Ce$_2$Si$_7$ (Cmmm, No. 65), indium dopant on a silicon site (4-fold site), 1 out of 28
functional: GGA-PBEsol
DOS within ~0.4 eV of E$_F$: 1.069 states/eV per atom

Pb$_6$Te$_3$SeS$_2$ (Pmmm, No. 47)
functional: r2SCAN+rVV10
remark: doubtful
effective mass of electrons: 0.17 m_e

ordered In$_{0.75}$Al$_{0.25}$Sb (Cm, No. 8), silicon dopant on an antimony site (site 7 of 8), 1 out of 16
functional: HSE
computed E$_{gap}$ (HOMO-LUMO): 0.000 eV

mu-Ta$_7$Fe$_6$(10-11) surface, 8.4-Å-thick slab
functional: GGA-PBEsol
magnetic moment: 0.6 μB per atom